Simulation summary

| Crystal | Space group | System | Functional | Remark | Result |
|---|---|---|---|---|---|
| gaseous Mo(EtCp)2H2 | - | name: bis(ethylcyclopentadienyl)dihydridomolybdenum | G0W0@ωB97X-D3(BJ)//ωB97X-D3(BJ) | not checked against measurements | binding energy of occupied level 13 (counted from the highest, with levels of like energy grouped) 13.7 eV; binding energy of occupied level 14 (counted from the highest, with levels of like energy grouped) 14.4 eV; binding energy of occupied level 15 (counted from the highest, with levels of like energy grouped) 15.3 eV; binding energy of occupied level 16 (counted from the highest, with levels of like energy grouped) 16.6 eV; binding energy of occupied level 17 (counted from the highest, with levels of like energy grouped) 17.6 eV; binding energy of occupied level 18 (counted from the highest, with levels of like energy grouped) 18.0 eV |
| the aqueous cleavage of the Ge-Ge bond of Ge(OH)F2-GeH3 (a cluster model of germanium) by HF2⁻ | - | 3 further explicit waters, etchant at 1 mol/L, associative path | r²SCAN-D4/SMD//B3LYP-D4 | this method missed its lab check | Gibbs energy of the fourth transition state relative to the separated reactants (2 H transfers, 25 °C) 101.1 kJ/mol; Gibbs energy of the product complex relative to the separated reactants (25 °C) -11.7 kJ/mol |
| gas-phase dissociative electron attachment e⁻ + TeMe(OSiMe3) → TeMe + OSiMe3⁻ | - | - | CCSD(T)//ωB97X-D3(BJ) | not checked against measurements | thermochemical threshold energy at 0 K -0.18 eV |
| diffusion of H along the (10-11)[1-210] symmetric tilt GB in hcp Ti | - | - | DFT-PBEsol | the same calculation in r2SCAN missed its lab check | activation energy including any defect formation (along [1-210]) 0.42 eV; activation energy including any defect formation (along [10-1-2]) 0.55 eV; activation energy in the easiest direction minus the bulk's -0.12 eV; activation energy in the easiest direction minus the bulk's, plus the segregation energy -0.21 eV |
| halfway point between AbBcBbA BcCaCcB and AbBcBbA CaAbAaC stacking in a parallel bilayer of WSi2N4 | - | P⊥ = 2 GPa, sites bottom → top, anions uppercase | HSE06-D3(BJ) on r²SCAN+rVV10 geometries | not checked against measurements; sensitive to the layer spacing, which this method didn't relax | energy (enthalpy) relative to AbBcBbA BcCaCcB stacking 25.41 meV per unit cell |
| excess Ti atom in non-crystalline HfSiO4 | - | q = 0, ensemble mean over amorphous models, lowest-energy site in each | DFT-r2SCAN | not checked against measurements; a learned potential made the glass | solution energy (against bulk Ti) 0.61 eV; solution energy (against a free Ti atom) -4.03 eV |
| clean β-Ga2O3(010) slab | - | C atom (in C2H6N; bonded to 3 H and N; one of 2 alike) of the adsorbed product of the step Hf(NMe2)4 → Hf(NMe2)3* + NMe2*, adsorbate coverage of 0.73 per nm² | r²SCAN on r²SCAN+rVV10 geometries | the surface is metastable, as it has a lower form; the product may have lower forms | Bader charge of C (ground state) 0.27 e; Bader charge of C (with the core hole, counting its charge) -0.80 e; adsorbate's gain of Bader electrons with the core hole (which overstates the charge transfer) 0.19; range of the initial-state C 1s shifts over the like atoms (highest less lowest) 0.10 eV |
| the aqueous conversion of [Co(NO3)(OH)(H2O)4]⁺ (octahedral, singlet, ligand bound by 1 O) to [Co(NO3)(OH)(H2O)3]⁺ (octahedral, quintet, ligand bound by 2 O) | - | balanced by liquid water; ligand, in any protonation state: nitrate | r²SCAN-D4/SMD//B3LYP-D4 with no outer waters | not checked against measurements; a closed shell was kept, though an open one is lower | standard Gibbs energy change at 25 °C -5.0 kJ/mol |
| hafnium diboride | P6/mmm | interstitial Re | PBEsol on r²SCAN geometries | not checked against measurements; may not be converged with the cell's size; it pushes an atom of B off its site | solution energy (against bulk Re) 12.18 eV |
| wurtzite aluminum nitride | P63mc | complex formed by Ti replacing Al and C replacing N, charge +1, spin 1/2, about C3v symmetry, nucleus: Al with 4 N at 1.89 to 1.90 Å, 4.32 Å from the atom with the most spin, mean of 6 alike | DD-PBE0 on HSE06 geometries | the isotropic part lacks core polarization | isotropic ²⁷Al hyperfine coupling a -0.16 MHz; axial ²⁷Al hyperfine coupling b (A∥ = a + 2b) 0.53 MHz |
| S_O substitutional defect near the interface of amorphous Al2O3 on 1L MoS2 | - | z = 6.6 Å into a-Al2O3 (z = 0 at interface 1), bonding neighbors: 3 Al | HISS | one site in one model; includes a wider rearrangement of the stack; the same calculation in HSE06 missed its lab check | transition level above valence band of monolayer MoS2 (+2/0) 0.96 eV |
| heavily selenium-doped AlP (F-43m, 1.5×10²¹ dopant atoms/cm³ on 6.25% of the phosphorus sites) | - | regularly spaced neutral dopants, constrained to the pristine r2SCAN cell, no SO coupling | TASK on r²SCAN geometries | the same calculation in HSE06 missed its lab check | computed change in the band gap on doping (between the host-like band edges) -0.009 eV |
| Ge on Si's site near the interface of amorphous SiO2 on amorphous InGaZnO4 | - | 0.2 Å into the amorphous SiO2 from interface 2, at a site bonded to 4 O, Fermi level at the VBM of amorphous InGaZnO4, against Ge and Si | DFT-r2SCAN | one site in one model; not checked against measurements | formation energy (charge 0) 3.60 eV |
| thermal ALD of Ni on Ni(111) from Ni(tmeda)Cl2, then chd | - | doses: 10 Pa for 2 s then 100 Pa for 10 s, with 5 s purges, chd: 1,3-cyclohexadiene, tmeda: tetramethylethylenediamine | a mean-field microkinetic model on r²SCAN+rVV10//rev-vdW-DF2 (worse than guessing on published processes) | this model missed its lab check; the model has no sink for the precursor's carbon, so any that stays limits growth; the precursor may be bound too weakly, as this method favours another spin; self-limited growth | net Ni growth per cycle (300 °C) 0.53 atoms/nm² |
| aminated monoclinic HfO2(001), with 3.8 bridging NH2 and 3.8 bridging OH per nm² | - | F atom (bonded to 2 Hf of the surface) of reacted NF3 (split into F2N (on N) and F (on Hf)), coverage 0.95 per nm² | PBEsol ΔSCF on r²SCAN+rVV10 geometries | not checked against measurements; the surface is metastable, as it has a lower form; other products may be lower | core-level F 1s binding-energy shift (relative to F bonded to N in gaseous NF3) -5.55 eV |
| non-crystalline In–Ga–Zn oxide with [In]:[Ga]:[Zn] = 1:3:6 | - | O atom (bonded to 1 In, 1 Ga and 1 Zn at 1.82 to 2.21 Å), undefected host, quenched structure no. 6 | r²SCAN with semicore states | such values missed their lab check; a learned potential made the glass | quadrupole coupling C_Q of ¹⁷O 3.62 MHz |